Simulation summary

We ran CCSD(T)//ωB97X-D3(BJ) on the gas-phase dissociative ionization e⁻ + Si(NMe2)2(OMe) → Si(NMe2)(OMe) + NMe2⁺ (rearranged) + 2 e⁻ (remark: not checked against measurements) and found that its thermochemical threshold energy at 0 K is 7.62 eV.